DFT results

orthorhombic La8MnIr24Ga15 (Cmm2) / DFT-r2SCAN / bulk modulus B 182 GPa